gaseous Ru(allyl)I(CO)3, name: (allyl)tricarbonyliodoruthenium by PBE0-D3(BJ)//ωB97X-D3(BJ) (remark: not checked against measurements) => ionisation energy (vertical) 8.20 eV, adiabatic IP 7.96 eV, adiabatic electron affinity EA_ad (anion undergoes rearrangement) 1.34 eV
gaseous Ru(allyl)Br(CO), name: (allyl)bromo(carbonyl)ruthenium by ωB97M-V//ωB97X-D3(BJ) (remark: not checked against measurements) => ionisation energy (vertical) 8.47 eV, adiabatic IP 8.13 eV, vertical first electron affinity 0.82 eV, adiabatic electron affinity Eea 1.82 eV, first VDE of the corresponding monoanion 2.88 eV
gaseous SiFClBr, name: bromochlorofluorosilyl radical by ωB97M-V//ωB97X-D3(BJ) (remark: not checked against measurements) => ionisation energy (vertical) 9.21 eV, vertical first electron affinity 1.99 eV, adiabatic electron affinity Eea 3.01 eV, first VDE of the corresponding monoanion 3.76 eV
gaseous SiHFBr2, name: dibromofluorosilane by ωB97M-V//ωB97X-D3(BJ) => ionisation energy (vertical) 11.07 eV, adiabatic IP 10.57 eV
gaseous AlMe3(SMe2), name: (dimethyl sulfide)trimethylaluminium by ωB97M-V//ωB97X-D3(BJ) (remark: not checked against measurements) => ionisation energy (vertical) 8.99 eV, adiabatic IP 7.96 eV, EA (adiabatic, anion made up of loosely associated fragments) 0.29 eV
gaseous AsH2(tBu), name: (tert-butyl)arsine by B2GP-PLYP-D3(BJ)//ωB97X-D3(BJ) => ionisation energy (vertical) 9.05 eV, adiabatic IP 8.46 eV
gaseous InMe2I, name: iododimethylindium by B2GP-PLYP-D3(BJ)//ωB97X-D3(BJ) (remark: not checked against measurements) => ionisation energy (vertical) 8.87 eV, adiabatic IP 8.44 eV, adiabatic electron affinity Eea 0.93 eV
gaseous B(tBu)Cl2, name: (tert-butyl)dichloroborane by ωB97M-V//ωB97X-D3(BJ) => ionisation energy (vertical) 10.56 eV, adiabatic IP 9.63 eV
gaseous IrO2I, name: iododioxoiridium by r2SCAN-D4//ωB97X-D3(BJ) (remark: not checked against measurements) => ionisation energy (vertical) 9.46 eV, adiabatic IP 9.42 eV, adiabatic electron affinity Eea 2.47 eV
gaseous MoCp2(NH2)2, name: diamidobis(cyclopentadienyl)molybdenum by B2GP-PLYP-D3(BJ)//ωB97X-D3(BJ) (remark: not checked against measurements) => ionisation energy (vertical) 6.24 eV, IP_ad (cation rearranges during geometry optimization) 5.95 eV
gaseous dmap, name: 1-dimethylamino-2-propoxyl radical by B2GP-PLYP-D3(BJ)//ωB97X-D3(BJ) (remark: not checked against measurements) => ionisation energy (vertical) 8.08 eV, IP_ad (cation rearranges during geometry optimization) 4.64 eV, vertical first electron affinity 1.64 eV, first VDE of the corresponding monoanion 2.12 eV
gaseous MoCl4(NH2), name: amidotetrachloromolybdenum by ωB97M-V//ωB97X-D3(BJ) (remark: not checked against measurements; unsure, as CCSD(T) disagrees) => ionisation energy (vertical) 9.37 eV
gaseous WSF2, name: difluorosulfidotungsten by r2SCAN-D4//ωB97X-D3(BJ) (remark: not checked against measurements) => ionisation energy (vertical) 8.69 eV, adiabatic IP 8.60 eV, vertical first electron affinity 1.22 eV, adiabatic electron affinity Eea 1.58 eV, first VDE of the corresponding monoanion 1.95 eV
gaseous OsH3, name: osmium trihydride by PBE0-D3(BJ)//ωB97X-D3(BJ) (remark: not checked against measurements) => ionisation energy (vertical) 8.66 eV, adiabatic IP 8.42 eV, vertical first electron affinity 0.75 eV
gaseous CH2SiMe3, name: trimethylsilylmethyl radical by r2SCAN-D4//ωB97X-D3(BJ) (remark: not checked against measurements) => ionisation energy (vertical) 8.67 eV, IP_ad (cation rearranges during geometry optimization) 6.56 eV, vertical first electron affinity 0.37 eV, first VDE of the corresponding monoanion 0.96 eV
gaseous GaMe2(hfac), name: (hexafluoroacetylacetonato)dimethylgallium by ωB97M-V//ωB97X-D3(BJ) (remark: not checked against measurements) => ionisation energy (vertical) 9.62 eV, adiabatic IP 9.03 eV, vertical first electron affinity 1.33 eV, adiabatic electron affinity Eea 1.94 eV, first VDE of the corresponding monoanion 2.45 eV